Computed values

With r²SCAN+rVV10, we obtain for trigonal arsenic telluride (As$_{2}$Te$_{3}$) (No. 165) a crystal density of 6.02 g/cc, an E$_{compound}$ − E$_{competing}$ phases of 26 meV/atom and a cohesive energy per atom of 2.71 eV atom⁻¹. As measured, As2Te3 (C2/m) has a cohesive energy of 2.64 eV per atom (heats of formation). As measured, As2Te3 (monoclinic, C2/m) has a density of 6.25 g/cm³.